PBE0-D3(BJ)//ωB97X-D3(BJ) predicts that the gas-phase reaction Ru(cyclo[CHCHCHCHN])(EtCp) + SiH(NH2)3 → RuH(cyclo[CHCHCHCHN]) + Si(NH2)3(cyclo[C(CH2CH3)CHCHCHCH]) (second reactant: a molecular model of a hydride on nitride; surface modeled: silicon nitride) (remark: not checked against measurements; the saddle lies below the separated products; another of the model's groups binds in the highest saddle, which may lie too low) has an enthalpy barrier at 298 K with respect to the free reactants on the singlet potential energy surface of 195.5 kJ mol⁻¹.
ωB97M(2)//PBE0-D3(BJ) gives the gas-phase reaction SiMe3(NHiPr) → SiMe3(NH2) + propene (remark: not checked against measurements) a one-step enthalpy of the transition state relative to the reactants at 298 K of 288.8 kJ mol⁻¹.